First-principles data

According to r²SCAN, Ga₅ZnSc₂ [Pbam, no. 55] has a unscreened plasma energy of free electrons of 5.67 eV, a least unscreened plasma energy over polarisations of 5.44 eV, a lowest plasmon of 14.56 eV, a plasmonic quality −ε1/ε2 at 633 nm of 0.10, a sunlight absorbed by an opaque piece of 34 % and a daylight through a 10 nm film of 9 %.
According to r²SCAN, NpRb₂F₇ [C2/c, no. 15] has a hole mass (at 2° from c) of 25 m_e.
According to r²SCAN, Mo₃NbTa₄ [Pmmm, no. 47] has a width of hyperbolic range of 0.00 eV and a mean interband ε2 from 800 to 2500 nm of 33.
According to r2SCAN+U, Fe2(O2)F5 [Imma] has a mean Bader charge (Fe) of 1.98 e, a mean Bader charge (O) of -0.12 e and a mean Bader charge (F) of -0.74 e.
According to r2SCAN+SOC, GaBr2 [R3c] has a valence spin splitting of 0.00 meV and a conduction spin splitting of 1 meV.
According to r²SCAN, Sn₁₀PtPd₄ [R-3m, no. 166] has a formation energy of -0.4 eV/atom.
At the r²SCAN level, PtBa₂O₄ [I4₁/acd, no. 142] shows an electron density of states mass of 4.0 m_e, an effective density of conduction states at 300 K of 2e+20 per cm³, a distance to the next conduction band of 0.00 eV, a hole mass of 1.8 m_e, a hole density of states mass of 3.1 m_e and an effective density of valence states at 300 K of 1.4e+20 per cm³.
According to r2SCAN+rVV10, NpAg₂Tl₂Se₄ [C2/m, no. 12] has a formation energy of -0.8 eV/atom.
At the r²SCAN level, InPdCu₂ [F-43m, no. 216] shows a unscreened plasma energy of free electrons of 8.68 eV, a lowest plasmon of 12.53 eV, a plasmonic quality −ε1/ε2 at 633 nm of 2.4, a sunlight absorbed by an opaque piece of 21 %, a daylight through a 10 nm film of 53 % and a mean interband ε2 from 800 to 2500 nm of 1.4.
At the r2SCAN+U level, SrNi2Sn2O7 [I4/mmm] shows a largest spin moment within a sphere of 1.67 μB.
At the r2SCAN+rVV10 level, LaBaNaCl₆ [P-31c, no. 163] shows an electrons per atom (filled shells, Ba 5p) of 6.0, a band centre from the valence band top (filled shells, Ba 5p) of -10.20 eV, an electrons per atom (filled shells, La 5d) of 1.5, an electrons per atom (filled shells, La 4f) of 0.2, a band centre from the valence band top (filled shells, La 4f) of -0.49 eV and an electrons per atom (filled shells, Cl 3p) of 5.6.
At the r²SCAN level, PdTl₃Li₃O₈ [R-3m, no. 166] shows a nearest neighbours (Pd–O) of 2.01 Å, a nearest neighbours (Li–O) of 2.22 Å and a nearest neighbours (Tl–O) of 2.26 Å.